Ge1 Sc1 Ti1 (P4/nmm) by r²SCAN -> lattice constant a 3.905 Å, lattice constant c 7.301 Å, density 4.937 g/cm³, mean distance to the nearest neighbour 2.767 Å, mean distance from Ge to its 9 nearest neighbours 2.791 Å
LaNiCuGa (R3m), Pt substituting for Ni, 1 in 8 by r²SCAN -> lattice constant a 4.237 Å, lattice constant c 14.76 Å, mean distance from the doped site to its 7 nearest neighbours 2.675 Å, change in volume per atom 1.152 %